We ran DFT-HSE06 on BaRh2Cu3 in P6/mmm and found that its bulk modulus is 100 GPa.
We ran PET-MAD-S 1.6 (machine-learned potential) on Ga3AlN3Sb in Cm and found that its bulk modulus is 127 GPa.
When Pt5Mg in P4/mmm is calculated with DFT-PBEsol, the bulk modulus is 226 GPa.
When InB4N5 in Imm2 is calculated with DFT-PBEsol, the bulk modulus is 304 GPa.
When Mg6SnO8 in Fm-3m is calculated with PET-OMAD-S (machine-learned potential), the bulk modulus is 130 GPa.
When NbRuBi in F-43m is calculated with DFT-PBEsol, the bulk modulus is 167 GPa.
When Ga2AlP2Sb in P3m1 is calculated with PET-MAD-S 1.6 (machine-learned potential), the bulk modulus is 67 GPa.
We ran PET-OMAD-S (machine-learned potential) on Al2PBi in Pmc2_1 and found that its bulk modulus is 59 GPa.
When Cd6Se3STe2 in C2 is calculated with SevenNet-l3i5+D3(BJ) (machine-learned potential), the bulk modulus is 47 GPa.
When ordered Ta0.5Nb0.5S in P-31m is calculated with PET-OMat-S (machine-learned potential), the bulk modulus is 183 GPa.
We ran MACE-MPA-0 (machine-learned potential) on CrIr2 in C2/m and found that its bulk modulus is 306 GPa.
When ordered Hf0.25Zr0.75Au2 in Immm is calculated with PET-OMAD-S (machine-learned potential), the bulk modulus is 156 GPa.
When Sc4As3S in Cmmm is calculated with HISS, the bulk modulus is 99 GPa.
We ran SevenNet-l3i5 (machine-learned potential) on SnPtO4 in I4_1md and found that its bulk modulus is 203 GPa.
When Sc5In in P-62m is calculated with PET-OMat-S (machine-learned potential), the bulk modulus is 56 GPa.
When Cd2ZnS2Te in Imm2 is calculated with DFT-PBEsol, the bulk modulus is 57 GPa.
When TlZnInCl6 in P312 is calculated with PET-MAD-S 1.6 (machine-learned potential), the bulk modulus is 22 GPa.
When ordered InSe0.5S0.5 in Pmn2_1 is calculated with DFT-PBEsol (remark: doubtful: it relaxed to a cell whose proportions differ from the given one's by over 8%), the bulk modulus is 33 GPa.
When MgTi3N in Pm-3m is calculated with PET-OMAD-S (machine-learned potential), the bulk modulus is 140 GPa.
We ran DFT-r2SCAN on ordered Ga0.5Al0.5P in Pmm2 and found that its bulk modulus is 89 GPa.
When B4N3P in Pm is calculated with DFT-PBEsol, the bulk modulus is 287 GPa.
When V4CN3 in P2/m is calculated with MACE-MPA-0 (machine-learned potential), the bulk modulus is 306 GPa.
When Nb2AuC in R3m is calculated with PET-OMAD-S (machine-learned potential), the bulk modulus is 188 GPa.
We ran DFT-PBEsol on CsKNa2Te2 in P4mm and found that its bulk modulus is 17 GPa.